## Ca2PdZn [P4/mmm]
r2SCAN results
reflectance (450 nm): 44 %
reflectance (550 nm): 65 %
reflectance (633 nm): 71 %
reflectance (650 nm): 70 %

## SrCaPt2Ga4 [No. 38]
r2SCAN results
reflectance (450 nm): 47 %
reflectance (550 nm): 56 %
reflectance (633 nm): 58 %
reflectance (650 nm): 59 %

## HfPt2Cu [No. 59]
r2SCAN results
reflectance (450 nm): 51 %
reflectance (550 nm): 53 %
reflectance (633 nm): 56 %
reflectance (650 nm): 56 %

## Ca4Au [No. 221]
r2SCAN results
reflectance (450 nm): 55 %
reflectance (550 nm): 70 %
reflectance (633 nm): 70 %
reflectance (650 nm): 70 %

## YIrSn [No. 189]
r2SCAN results
reflectance (450 nm): 49 %
reflectance (550 nm): 44 %
reflectance (633 nm): 41 %
reflectance (650 nm): 42 %

## Ba3Pd4Zn7 [C2/m]
r2SCAN results
reflectance (450 nm): 48 %
reflectance (550 nm): 59 %
reflectance (633 nm): 61 %
reflectance (650 nm): 62 %

## PrAlGe [No. 109]
r2SCAN results
reflectance (450 nm): 45 %
reflectance (550 nm): 50 %
reflectance (633 nm): 52 %
reflectance (650 nm): 53 %

## ScRuIrGa [No. 47]
r2SCAN results
reflectance (450 nm): 45 %
reflectance (550 nm): 45 %
reflectance (633 nm): 43 %
reflectance (650 nm): 42 %

## ScSnSe3 [Cmc21]
r²SCAN+rVV10 results
reflectance (450 nm): 33 %
reflectance (550 nm): 34 %
reflectance (633 nm): 34 %
reflectance (650 nm): 34 %

## Ba2Cu2SbAs [No. 187]
r²SCAN+rVV10 results
reflectance (450 nm): 36 %
reflectance (550 nm): 42 %
reflectance (633 nm): 43 %
reflectance (650 nm): 44 %

## La2Rh5ZnB2 [No. 127]
r2SCAN results
reflectance (450 nm): 44 %
reflectance (550 nm): 46 %
reflectance (633 nm): 50 %
reflectance (650 nm): 50 %

## Mg2NiRuGe2 [No. 72]
r2SCAN results
reflectance (450 nm): 38 %
reflectance (550 nm): 46 %
reflectance (633 nm): 52 %
reflectance (650 nm): 52 %